Calculated properties

Q: What does DFT (LDA) give for CdHg3Zn2Se6 (Cm) (remark: doubtful: it includes the strain energy of another functional's geometry)?
A: The energy of mixing from Hg2ZnSe3 and Cd2ZnSe3 in the P3m1 structure is 0.963 meV/atom.